Simulation summary

We ran DFT-r2SCAN on TaRu3Si2 [P4/mmm] and found that its length of lattice vector a is 2.918 Å and its unit-cell parameter c is 9.460 Å.

When Se_{As} in SrAuAs [P63/mmc] (site fraction 1/8) is calculated with DFT-r2SCAN, the length of lattice vector a is 4.530 Å, the unit-cell parameter c is 8.430 Å, the mean dopant–neighbour distance over the 3 closest atoms is 2.821 Å and the change in cell volume per atom is 0.738 %.

We ran DFT-r2SCAN on Ge3Si2 [Imm2] and found that its length of lattice vector a is 3.938 Å, its b is 3.940 Å, its unit-cell parameter c is 27.85 Å, its theoretical density is 4.212 g/cc, its nearest-neighbor distance averaged over all atoms is 2.400 Å and its mean separation ⟨d⟩ between germanium and its 4 closest neighbors is 2.423 Å.

When Li_{Ga} in Ti6Ga2As [P-62m] (with 25% lithium) is calculated with DFT-r2SCAN, the length of lattice vector a is 7.101 Å, the unit-cell parameter c is 3.374 Å, the mean dopant–neighbour distance over the 9 closest atoms is 2.734 Å and the change in cell volume per atom is 0.004 %.

We ran DFT-r2SCAN on Cu_{Zn} (site 2 of 7) in MgZn7S4Se4 [P1] (site fraction 1/14) and found that its length of lattice vector a is 3.893 Å, its b is 7.521 Å, its unit-cell parameter c is 12.28 Å, its mean dopant–neighbour distance over the 4 closest atoms is 2.364 Å and its change in cell volume per atom is -0.735 %.

When O_{S} (next to 2 Cu and 1 V) in RbCu2VS4 [Ama2] (site fraction 1/16) is calculated with DFT-HSE06, the length of lattice vector a is 7.546 Å, the b is 18.57 Å, the unit-cell parameter c is 5.429 Å, the mean dopant–neighbour distance over the 3 closest atoms is 2.041 Å and the change in cell volume per atom is -0.163 %.

When Zr4PtIn3 [P4/mmm] is calculated with DFT-r2SCAN, the length of lattice vector a is 3.130 Å, the unit-cell parameter c is 17.15 Å, the theoretical density is 8.937 g/cc, the nearest-neighbor distance averaged over all atoms is 3.040 Å and the mean separation ⟨d⟩ between indium and its 12 closest neighbors is 3.142 Å.

We ran DFT-r2SCAN on In substituting for Sn in Ag2CuSn [Pmmn] (12.5% In) and found that its length of lattice vector a is 4.643 Å, its b is 5.755 Å, its unit-cell parameter c is 5.168 Å, its mean dopant–neighbour distance over the 12 closest atoms is 2.900 Å and its change in cell volume per atom is -0.309 %.

We ran DFT-r2SCAN on Ag_{Pd} (site 1 of 5) in MgVPd14 [P4/mmm] (site fraction 1/28) and found that its length of lattice vector a is 5.518 Å, its unit-cell parameter c is 7.847 Å, its mean dopant–neighbour distance over the 12 closest atoms is 2.810 Å and its change in cell volume per atom is 0.521 %.

When Y2PTe [P63/mmc] is calculated with DFT-PBEsol, the length of lattice vector a is 4.052 Å and the unit-cell parameter c is 14.04 Å.

We ran DFT-r2SCAN on Li substituting for Mg in Mg2PdBi [P4/mmm] (1 in 16) and found that its length of lattice vector a is 3.304 Å, its unit-cell parameter c is 7.647 Å, its mean dopant–neighbour distance over the 5 closest atoms is 2.854 Å and its change in cell volume per atom is -0.946 %.

We ran DFT-r2SCAN on NbNiSn [P63/mmc] and found that its length of lattice vector a is 4.403 Å and its unit-cell parameter c is 5.825 Å.

We ran DFT-r2SCAN on NbW4Mo [C2/m] and found that its length of lattice vector a is 9.524 Å, its b is 4.515 Å and its unit-cell parameter c is 5.496 Å.

When Sr_{Y} (15-fold site) in Mn5Si3-type Y5Si3 (site fraction 1/20) is calculated with DFT-r2SCAN, the length of lattice vector a is 8.473 Å, the unit-cell parameter c is 6.454 Å, the mean dopant–neighbour distance over the 15 closest atoms is 3.574 Å and the change in cell volume per atom is 1.333 %.

When P substituting for C (next to 3 Hf, 2 Nb and 1 Ta) in Hf3Ta2NbC6 [P-1] (1 in 12) is calculated with DFT-r2SCAN, the length of lattice vector a is 3.250 Å, the b is 5.649 Å, the unit-cell parameter c is 8.598 Å, the mean dopant–neighbour distance over the 6 closest atoms is 2.434 Å and the change in cell volume per atom is 3.618 %.

We ran DFT-r2SCAN on Sn substituting for Pt in orthorhombic PtSi [Pnma] (1 in 16) and found that its length of lattice vector a is 5.731 Å, its b is 3.651 Å, its unit-cell parameter c is 5.943 Å, its mean dopant–neighbour distance over the 10 closest atoms is 2.833 Å and its change in cell volume per atom is 3.133 %.